formula, case, method, remark, result
amorphous oxide of Ga and Zn in the atomic ratio 5:1, "Ga atom (bonded to 4 O at 1.81 to 1.92 Å), pristine structure from quench run 5", HSE06 on r2SCAN geometries, such values missed their lab check; a learned potential made the glass, ⁷¹Ga QCC (C_Q) 18.2 MHz
amorphous oxide of In and Ga in the atomic ratio 1:5, "Ga atom (bonded to 4 O; 3.75 Å from the defect) at an O vacancy with one H 2.9 Å away (charge -1; as H on metal; the missing O was bonded to 4 Ga; the metals nearest to the vacant site are Ga at 1.4 Å, Ga at 1.5 Å, Ga at 2.4 Å, Ga at 3.5 Å and Ga at 3.8 Å)", LAK on r2SCAN geometries, "such values missed their lab check; a learned potential made the glass; metals trap two of the electrons, and in HSE06 such forms are almost never as stable as charge +1", ⁷¹Ga QCC (C_Q) 32.0 MHz
amorphous oxide of Ga and Zn in the atomic ratio 1:1, "Ga atom (bonded to 4 O; 2.90 Å from the defect) at an O vacancy holding one H (charge +1; as H on metal; the missing O was bonded to 1 Ga and 2 Zn; nearest metals Zn at 1.7 Å, Zn at 2.0 Å, Ga at 2.9 Å, Ga at 3.0 Å and Ga at 3.4 Å)", LAK on r2SCAN geometries, such values missed their lab check; a learned potential made the glass, ⁷¹Ga QCC (C_Q) 33.7 MHz
glassy Ga₂O₃, "Ga atom (bonded to 5 O; 3.88 Å from the defect) at an O vacancy holding one H (charge +1; as H on metal; the missing O was bonded to 3 Ga; nearest metals Ga at 1.6 Å, Ga at 2.8 Å, Ga at 3.0 Å, Ga at 3.1 Å and Ga at 3.3 Å)", LAK on r2SCAN geometries, such values missed their lab check; a learned potential made the glass, ⁷¹Ga QCC (C_Q) -7.3 MHz
amorphous Ga-Zn oxide (Ga:Zn = 2:1), "Ga atom (bonded to 4 O; 3.57 Å from the defect) at an O vacancy holding one H (charge +1; as H on metal; the missing O was bonded to 2 Ga and 1 Zn; nearest metals Ga at 1.7 Å, Zn at 1.8 Å, Ga at 3.0 Å, Zn at 3.3 Å and Ga at 3.5 Å)", LAK on r2SCAN geometries, such values missed their lab check; a learned potential made the glass, ⁷¹Ga QCC (C_Q) -6.7 MHz
a-InGaZnO (In:Ga:Zn = 1:4:1), "Ga atom (neighbours O at 1.84, 1.84, 1.85 and 1.86 Å; nearest metal Zn at 3.02 Å; 2.39 Å from the defect) at interstitial H (charge +1; as a hydroxyl; nearest metals Ga at 2.4 Å, Zn at 2.5 Å, Ga at 3.1 Å, Ga at 3.2 Å and Ga at 3.3 Å)", LAK on r2SCAN geometries, such values missed their lab check; a learned potential made the glass; includes a lasting rearrangement of the glass, ⁷¹Ga QCC (C_Q) 10.4 MHz; quadrupolar asymmetry parameter η_Q 0.64